DFT results

perfluoromethane (Cmc21) (pressure: 3 GPa) was studied in r²SCAN+D3(BJ), where its electron effective mass equals 0.66 m_e. Within HSE06+D3(BJ), C14H14N4O6 (P-1) is found to have a calculated band gap of 3.49 eV. Within HSE06, B5PAs3Sb (R3m) is found to have a calculated band gap of 1.09 eV. InSe (I4/mmm) (+1% biaxial strain in the (001) plane) was studied in PET-OMat-S (machine-learned potential), where its volume equals 26.0 Å³/atom. SnMo3Se2Te6 (P3m1) was studied in HSE06 (remark: doubtful: it includes the strain energy of another functional's geometry), where its formation energy equals -0.26 eV/atom. Within SevenNet-0 (machine-learned potential), HfAl2F8 (C2/m) (-2% biaxial strain parallel to (010)) is found to have an energy relative to the unstrained cell of 4.823 meV/atom and a mean in-plane stress, positive in tension of -2.872 GPa. Within LDA, Mg2Zn2S3Se (R3m) is found to have a formation energy of -1.10 eV/atom. Fe2CoGe (F-43m) was studied in PET-OMat-S (machine-learned potential), where its volume equals 11.7 Å³/atom. Mn3Cu2IrSi6 (C2/m) was studied in r2SCAN, where its density equals 7.884 g/cm³, its mean distance to the nearest neighbour equals 2.434 Å, its lattice constant a equals 8.063 Å, its lattice constant b equals 5.659 Å, its lattice constant c equals 6.283 Å and its β of the conventional cell equals 106.4 °. KAg3ZnC6N6 (P312) was studied in HSE06, where its calculated smallest direct gap equals 3.864 eV. Ba2MoAgO6 (C2/m) was studied in optB88-vdW, where its calculated band gap equals 0.00 eV. Within HSE06, La3Cu2Ga4 (C2/m) is found to have a density of states within about 0.2 eV of the Fermi level of 0.463 states/eV per atom. Within r²SCAN+rVV10, ordered In0.5Al0.5S (Pnma) is found to have a density of 3.604 g/cm³, a mean distance to the nearest neighbour of 2.365 Å, a lattice constant a of 7.893 Å, a lattice constant b of 3.701 Å, a lattice constant c of 12.99 Å and a shortest distance from In to another atom of 2.841 Å. zinc gallium oxide (Cmcm) was studied in SevenNet-0 (machine-learned potential), where its lowest optical phonon at the zone centre (negative if imaginary) equals -36.57 cm⁻¹. W3Ni4 (I4/mmm) was studied in LDA, where its density of states within about 0.2 eV of the Fermi level equals 0.945 states/eV per atom. Within PBEsol, Fe10SnPb (C2/m) is found to have a magnetic moment of 1.80 μB/atom. Ga7P5Sb2 (R3m) (-0.75% biaxial strain parallel to (10-10)) was studied in PBEsol, where its strain normal to the (10-10) plane equals 0.617 %. SnMnO4 (P21/c) was studied in MACE-MPA-0 (machine-learned potential), where its bulk modulus equals 158 GPa. Ga4B3N7 (R3m) was studied in r2SCAN, where its formation energy equals -0.54 eV/atom. Within PBEsol, In3Sb2As (I4/mmm) is found to have a density of states within about 0.2 eV of the Fermi level of 0.547 states/eV per atom. Al2Ti2O7 (C2/c) (+1.5% uniaxial strain along [001]) was studied in r2SCAN, where its hole mass (harmonic mean over directions) equals 2.362 m_e, its energy relative to the unstrained cell equals 0.799 meV/atom and its uniaxial stress, positive in tension equals 1.615 GPa. Within PET-MAD-S 1.6 (machine-learned potential), CdHgZn2S4 (I-42m) (remark: without LO-TO splitting) is found to have a highest zone-center phonon of 308 cm-1. Within PBEsol, As4GeS8 (F-43m) is found to have a lowest optical phonon at the zone centre (negative if imaginary) of 66.89 cm⁻¹, an onset of strong absorption (10 per μm) of 1.597 eV, a reflectance at 589 nm of 40.38 %, a refractive index at 589 nm of 4.346, an extinction coefficient at 589 nm of 0.762 and a refractive index at 193 nm of 1.238. When NaNbO3 (Pbcm) is measured, the band gap is 3.4 eV (approximate typical value). sodium metaniobate (P4mm) was studied in GLLB-SC, where its calculated band gap equals 3.97 eV.